Computed values

* Al1 Ga4 In1 Sb6 (P3m1): DFT-HSE06 E_f -0.24 eV atom⁻¹
* TiCu2Zn (F-43m): DFT-PBEsol E_f -0.14 eV atom⁻¹